First-principles data

## aminated monoclinic HfO2(001), with 3.8 bridging NH2 and 3.8 bridging OH per nm², F atom (bonded to Hf of the surface; accepting an H bond from N; one of 2 alike) of reacted ClF3 (split into ClF (with no bond to the surface) and 2 × F (on Hf)), coverage 0.95 per nm²
PBEsol ΔSCF on r2SCAN+rVV10 geometries results
remark: its lab check passed, but had no case like this; the surface is metastable, as it has a lower form; other products may be lower
binding energy Eb of the fluorine 1s level with respect to the vacuum level of the surface without adsorbates (calibrated to one measured line): 688.10 eV